{"compound": "YSc2InN4", "space_group": "I-4m2", "method": "PBEsol on HSE06 bands + SOC", "isotropic average of the electron mobility at room temperature [cm² V⁻¹ s⁻¹]": 255.3, "μ_n (⊥ c, T = 300 K) [cm² V⁻¹ s⁻¹]": 348.5, "c-axis electron mobility μ_n (300 K) [cm² V⁻¹ s⁻¹]": 68.79, "average electron mobility μ_e parallel to the strain plane at room temperature [cm² V⁻¹ s⁻¹]": 348.5, "out-of-plane component of the electron mobility μ_n under in-plane strain (300 K) [cm² V⁻¹ s⁻¹]": 68.79, "orientation-averaged mobility of holes at room temperature [cm² V⁻¹ s⁻¹]": 111.2}
{"compound": "AgSrBa2", "space_group": "P4/mmm, No. 123", "method": "rMS-RPBEl", "heat of formation [eV/atom]": -0.12}
{"compound": "TaWN2", "space_group": "P3m1, No. 156", "method": "DFT-PBEsol", "D_calc [g/cm3]": 13.34, "avg. NN distance r_NN [Å]": 1.961, "cell length a [Å]": 3.030, "c-axis length [Å]": 6.147, "mean distance between the tantalum site and the 4 closest atoms [Å]": 2.047}
{"compound": "In2GaAuO6", "space_group": "P-1", "method": "DFT-HSE06", "effective mass of electrons [m₀]": 0.26}
{"compound": "HfCdZnO4", "space_group": "Amm2, No. 38", "method": "DFT (LDA)", "remark": "doubtful", "hole eff. mass (directional harmonic avg.) [m₀]": 1.694}
{"compound": "AuNb7", "space_group": "P4/mmm, No. 123", "system": "pressure: 8 GPa", "method": "DFT-HSE06", "remark": "without LO-TO splitting", "highest-frequency Γ mode without LO–TO splitting [1/cm]": 263}
{"compound": "Al2TiMg5", "space_group": "C222, No. 21", "method": "DFT-r2SCAN", "magnetic moment [Bohr magnetons per atom]": 0.25}
{"compound": "Al2Ga2InAs5", "space_group": "Imm2, No. 44", "method": "MGGAC", "hole eff. mass (directional harmonic avg.) [m₀]": 0.298}
{"compound": "RuNb2Ta", "space_group": "F-43m, No. 216", "system": "lattice parameters set to TaV2Ru values", "method": "rMS-RPBEl", "N(E) within ~0.2 eV of E_F [states/eV per atom]": 0.510, "⟨v_F⟩ [10⁵ m/s]": 5.736}
{"compound": "ZnTiMg", "space_group": "P4/nmm, No. 129", "method": "DFT-r2SCAN", "softest optical mode frequency at q = 0 (negative if unstable) [1/cm]": 107.0}
{"compound": "TaNb2N3", "space_group": "R32", "method": "DFT-PBEsol", "heat of formation [eV/atom]": -1.37}
{"compound": "β-TiAl2O5", "system": "uniaxial [001] strain of -2%", "method": "DFT-PBEsol", "cell volume per atom [Å³/atom]": 10.1}
{"compound": "SnCd3Se4", "space_group": "I-42m, No. 121", "method": "mBEEF", "calculated energy gap [eV]": 1.38}
{"compound": "La2Sr2O2Te3", "space_group": "C2/m, No. 12", "method": "r2SCAN+D4", "effective mass of electrons [m₀]": 0.52}
{"compound": "AlB2N3", "space_group": "Cm, No. 8", "system": "-3% strain along [100], no Poisson relaxation", "method": "DFT-HSE06", "calculated energy gap [eV]": 3.96}
{"compound": "Au2Ba", "space_group": "P6/mmm, No. 191", "method": "DFT-PBEsol", "remark": "without LO-TO splitting", "highest-frequency Γ mode without LO–TO splitting [1/cm]": 114}